r2SCAN+rVV10 gives the RhAl/Zn0.67Mg0.33O/RhAl stack in short circuit ((0001)-oriented wurtzite film, Al-terminated (001) electrodes) (8 cation planes thick, ordered alloy with zigzag chains of the rarer cation, CsCl-type RhAl strained to fit the film, single domain, at the interface that the polarization points away from) (remark: not checked against measurements; the electrode is strained by up to 5.8%; an interface reacted) an areal density of O(film)–Al(electrode) contacts of 11.0 per nm², a shortest O(film)–Al(electrode) distance of 1.78 Å, an average length of interfacial contacts between O atoms of the film and Al atoms of the electrode of 1.80 Å, an areal density of Zn(film)–Al(electrode) contacts of 1.2 per nm², a shortest Zn(film)–Al(electrode) distance of 2.54 Å and an average length of interfacial contacts between Zn atoms of the film and Al atoms of the electrode of 2.54 Å.